| crystal | symmetry | system | functional | remark | result |
|---|---|---|---|---|---|
| CsSbTe₂ | R3m, No. 160 | - | PET-OMat-S (machine-learned potential) | - | volume per atom 40.7 Å^3/atom |
| WV₂S₂Se₄ | Cm, No. 8 | cell parameters taken from WMo₂S₂Se₄ | DFT-r2SCAN | - | DOS near EF (about ±0.2 eV) 0.187 states/eV per atom; spin polarization near EF -13.47 %; highest spin magnetic moment among all atomic sites 1.142 Bohr magnetons |
| Al₂S₂Se | C2/m, No. 12 | - | DFT-r2SCAN | - | hole effective mass mh* harmonically averaged over directions 0.655 mₑ |
| MgAs₂O₆ | P3̄1m, No. 162 | - | DFT (LDA) | - | volume per atom 9.7 Å^3/atom |
| chalcopyrite-type zinc silicon diphosphide | - | - | DFT-PBEsol | - | lowest zone-center optical phonon frequency (negative if imaginary) 101.5 cm-1; mean phonon thermal conductivity κph at a temperature of 300 K 26.87 W/(m·K); phonon thermal conductivity perpendicular to the c-axis at room temperature 26.21 W/(m·K); c-axis component of the lattice thermal conductivity tensor at room temperature 28.19 W/(m·K); isotopically pure lattice thermal conductivity κ_pure at room temperature, averaged over x, y and z 27.85 W/(m·K) |
| SiGe₉ | I4̄m2, No. 119 | - | DFT (LDA) | - | lowest zone-center optical phonon frequency (negative if imaginary) 65.05 cm-1 |
| Mg₂NiAg₃ | R3̄m, No. 166 | - | DFT-HSE06 | without LO-TO splitting | highest Γ-point phonon frequency 268 cm-1 |
| La3CuGe3 | Imm2 | -3% biaxial strain in the (001) plane | DFT-HSE06 | without LO-TO splitting | highest Γ-point phonon frequency 245 cm-1 |